Formula  Symmetry  System  measured  Method  Remark  Computed bandgap [eV]
cubic MnIrCoAl  F4̄3m  -  -  PBEsol  -  0.00
tetragonal Ti₂CoZn  P4/mmm  -  -  PBEsol+DMFT  -  0.00
monoclinic HfTiSSe₃  Pm  nanosheet, 3 ML  -  HISS+SOC  -  0.73
baddeleyite titania  -  (010) surface plane, slab thickness = 7.3 Å  bulk TiO2 (phase not stated): band gap 3.0 eV (bulk)  HSE06  -  3.40
orthorhombic AgIn₂SbTe₂  Cmc2₁  (110) surface plane, slab thickness = 13.7 Å  -  HSE06  -  0.96
tetragonal Zr₅VRu₄  P4/mmm  (110) surface plane, slab thickness = 4.6 Å  -  HISS  not the ground state; doubtful  0.00
monoclinic TlInTiF₆  Cm  (010) surface plane, slab thickness = 6.0 Å  -  PBEsol  -  2.60
tetragonal RuRh₂  I4/mmm  (001) surface plane, slab thickness = 11.3 Å  -  HISS  -  0.00
monoclinic Mg₂La₈Ag₄ZnCu  P2/m  -  -  r2SCAN+D4  -  0.00
orthorhombic silicon diarsenide  Pbam  -  -  HISS  -  1.92
trigonal Hf₆In₂N  P3̄m1  (101̄0) surface plane, slab thickness = 10.8 Å  -  rev-vdW-DF2  -  0.00
Ba3Sr2Pt  Immm  (100) surface, 8.8 Å film  -  HSE06  -  0.00
monoclinic BaAsF  C2/m  (010) surface plane, slab thickness = 4.5 Å  -  HSE06  doubtful  0.29
CsHSe  -  thin (100)-oriented layer, thickness ≈ 10 Å, indices referred to the ordered cell, Na substituted for the outermost Cs  -  r2SCAN  -  3.00
tetragonal TiNb  P4/mmm  (110) surface plane, slab thickness = 12.1 Å  -  HSE12  -  0.00
MgLa2  Cmcm  -  -  HSE12s  -  0.00
hexagonal SrPdTe  P6̄m2  -  -  PBEsol  -  0.00
orthorhombic Bi₂Sb₂S₃Se₃  Pmc2₁  nanosheet, 2 ML  -  HSE06+D3(BJ)  -  1.54
orthorhombic Ag₃PTe₄  Pmn2₁  (100) surface plane, slab thickness = 8.6 Å  -  HSE03  -  1.44
monoclinic Sr₂AgAl  P2₁/m  (100) surface plane, slab thickness = 11.9 Å  -  r2SCAN  -  0.00
orthorhombic W₂Ru₂Cu₃Ni  Fmmm  -  -  r2SCAN  -  0.00
Hf₆AgSb₂  -  thin (101̄0)-oriented layer, thickness ≈ 13 Å, indices referred to the ordered cell, Ti substituted for the outermost Hf  -  HSEsol  -  0.00
Hg3As2Cl2  P-1  -  -  r2SCAN+D3(BJ)  -  0.99
orthorhombic Ta₂RuCo₂Ni₃  Amm2  -  -  HSE06  -  0.00
orthorhombic CaZnSn  Pnma  (001) surface plane, slab thickness = 7.9 Å  -  PBEsol  -  0.00
HfZr2Ti2N5  Immm  (001) surface, 15.6 Å film  -  PBEsol  -  0.00
orthorhombic RbNa₂Bi  Pmmn  (010) surface plane, slab thickness = 10.8 Å  -  OFR2  -  0.31
CrRh2Te4  C2/m  -  -  HSE06  -  0.00
Ni7Cu2  P-31m  (11-20) surface, 4.3 Å film  -  HSE06  -  0.00
monoclinic TiIrZn₂  P2₁/m  -  -  rVV10  -  0.00
orthorhombic Cr₃CAs  Cmcm  (110) surface plane, slab thickness = 8.4 Å  -  PBEsol+DMFT  not the ground state  0.00
cubic Ba₆ZrO₈  Fm3̄m  -  -  LDA (VWN)  -  2.60